SiO$_{2}$ on a 4H-SiC(1$\bar{1}$00) substrate, interstitial C (charge -1; spin moment 1 μB; 1.2 Å into the amorphous SiO2 from the interface; nearest its centre are C at 0.0 Å, O at 1.3 Å and O at 1.3 Å) in a stack / PBEsol on HSE06 geometries (remark: atoms' shifts narrowly missed their lab check; one small model of the interface) / initial-state C 1s binding-energy shift caused by the defect (one atom 3.4 Å from the defect's centre) -3.26 eV / initial-state Si 2p binding-energy shift caused by the defect (one atom 3.5 Å from the defect's centre) -0.26 eV / initial-state O 1s binding-energy shift caused by the defect (one atom 3.6 Å from the defect's centre) -0.26 eV / initial-state Si 2p binding-energy shift caused by the defect (one atom 3.6 Å from the defect's centre) -0.33 eV
m-HfO$_{2}$(001) between two Ti$_{3}$AlC(001) contacts, Ti vacancy (in the electrode's outer plane; nearest its centre are C at 2.1 Å, Al at 2.4 Å and Al at 2.6 Å) in a stack / PBEsol on r²SCAN geometries (remark: atoms' shifts narrowly missed their lab check; one small model of the interface; atoms move off their sites; the stack's own moments are left out) / initial-state C 1s binding-energy shift caused by the defect (one atom 2.1 Å from the defect's centre) -0.15 eV / initial-state Al 2p binding-energy shift caused by the defect (one atom 2.4 Å from the defect's centre) 0.31 eV / initial-state Al 2p binding-energy shift caused by the defect (one atom 2.6 Å from the defect's centre) 0.02 eV / initial-state O 1s binding-energy shift caused by the defect (one atom 2.7 Å from the defect's centre) 0.14 eV / initial-state Al 2p binding-energy shift caused by the defect (one atom 2.7 Å from the defect's centre) 0.53 eV / initial-state Ti 2p binding-energy shift caused by the defect (mean over 3 atoms 2.9 Å from the defect's centre) -0.05 eV